Calculated properties

Formula & Symmetry & Theory & Result \\
\hline
Y2RhGa3 & P6_3/mmc, #194 & DFT-r2SCAN & number of 4p electrons per gallium atom in filled states 2.3; gallium 4p band centre (filled states only, Fermi level at zero) -3.31 eV \\
MnPt9In2 & P4/mmm, #123 & DFT-r2SCAN & number of 5p electrons per indium atom in filled states 2.1; indium 5p band centre (filled states only, Fermi level at zero) -4.76 eV \\
La2Ru3Ga5 & Ibam, #72 & DFT-r2SCAN & number of 5d electrons per lanthanum atom in filled states 2.1; lanthanum 5d band centre (filled states only, Fermi level at zero) -2.37 eV; number of 4f electrons per lanthanum atom in filled states 0.2; lanthanum 4f band centre (filled states only, Fermi level at zero) -1.45 eV; number of 4d electrons per ruthenium atom in filled states 7.4; ruthenium 4d band centre (filled states only, Fermi level at zero) -1.84 eV \\
wurtzite-stannite Cu2CdGeSe4 & - & DFT-r2SCAN & number of 3d electrons per copper atom in filled states 9.8; occupied Cu 3d band center relative to the valence band maximum -1.92 eV; number of 4d electrons per cadmium atom in filled states 10; occupied Cd 4d band center relative to the valence band maximum -9.04 eV; number of 4s electrons per germanium atom in filled states 1.4; occupied Ge 4s band center relative to the valence band maximum -10.18 eV \\
LaRhPdIn2 & P4/nmm, #129 & DFT-r2SCAN & number of 4d electrons per rhodium atom in filled states 8.4; rhodium 4d band centre (filled states only, Fermi level at zero) -2.29 eV; number of 5s electrons per indium atom in filled states 1.1; indium 5s band centre (filled states only, Fermi level at zero) -5.92 eV; number of 5p electrons per indium atom in filled states 2.0; indium 5p band centre (filled states only, Fermi level at zero) -2.59 eV \\
CsBiSeS & R3m, #160 & r²SCAN+rVV10 & number of 5p electrons per cesium atom in filled states 6.0; occupied Cs 5p band center relative to the valence band maximum -8.24 eV; number of 6s electrons per bismuth atom in filled states 2.0; occupied Bi 6s band center relative to the valence band maximum -9.59 eV; number of 6p electrons per bismuth atom in filled states 2.2; number of 4p electrons per selenium atom in filled states 4.8 \\
NiPd5 & P4/mmm & DFT-r2SCAN & number of 3d electrons per nickel atom in filled states 8.7; nickel 3d band centre (filled states only, Fermi level at zero) -2.18 eV; number of 4d electrons per palladium atom in filled states 9.3; palladium 4d band centre (filled states only, Fermi level at zero) -2.68 eV \\
CaIrAlSi2 & I-4m2 & DFT-r2SCAN & number of 5d electrons per iridium atom in filled states 8.3; iridium 5d band centre (filled states only, Fermi level at zero) -3.17 eV; number of 3p electrons per aluminum atom in filled states 2.3; aluminum 3p band centre (filled states only, Fermi level at zero) -4.78 eV; number of 3p electrons per silicon atom in filled states 3.2; silicon 3p band centre (filled states only, Fermi level at zero) -3.80 eV \\
LaCrFe11 & Imm2, #44 & DFT-r2SCAN & number of 5d electrons per lanthanum atom in filled states 2.7; lanthanum 5d band centre (filled states only, Fermi level at zero) -2.55 eV; number of 4f electrons per lanthanum atom in filled states 0.2; lanthanum 4f band centre (filled states only, Fermi level at zero) -1.64 eV; number of 3d electrons per chromium atom in filled states 4.9; chromium 3d band centre (filled states only, Fermi level at zero) -2.95 eV \\
KGe3AsP2 & Pmc2_1, #26 & r²SCAN+rVV10 & number of 3p electrons per potassium atom in filled states 6.0; occupied K 3p band center relative to the valence band maximum -14.32 eV; number of 4s electrons per germanium atom in filled states 1.4; occupied Ge 4s band center relative to the valence band maximum -8.34 eV; number of 4p electrons per germanium atom in filled states 2.5; number of 4s electrons per arsenic atom in filled states 1.7 \\
LaPdIn6 & P4/mmm & DFT-r2SCAN & number of 5d electrons per lanthanum atom in filled states 2.0; lanthanum 5d band centre (filled states only, Fermi level at zero) -2.16 eV; number of 4f electrons per lanthanum atom in filled states 0.2; lanthanum 4f band centre (filled states only, Fermi level at zero) -1.02 eV; number of 4d electrons per palladium atom in filled states 9.3; palladium 4d band centre (filled states only, Fermi level at zero) -3.54 eV \\
TlH2AsO4 & Fdd2 & DFT-r2SCAN & number of 6s electrons per thallium atom in filled states 1.9; occupied Tl 6s band center relative to the valence band maximum -1.94 eV; number of 6p electrons per thallium atom in filled states 0.5; occupied Tl 6p band center relative to the valence band maximum -2.56 eV; number of 1s electrons per hydrogen atom in filled states 0.4; occupied H 1s band center relative to the valence band maximum -6.71 eV \\